DFT results

Formula, Space group, Case, Functional, Result
MnFe5, P-3m1, +0.75% biaxial strain in the (0001) plane, DFT-PBEsol, DOS near EF (about ±0.2 eV) 1.071 states/eV per atom; spin polarization ratio near the Fermi energy 45.79 %; largest on-site spin moment 2.113 μB; half-trace of the in-plane stress tensor (compression negative) 3.584 GPa
MgTiSc2, Pmm2, at 8 GPa, DFT-PBE, DOS near EF (about ±0.2 eV) 1.476 states/eV per atom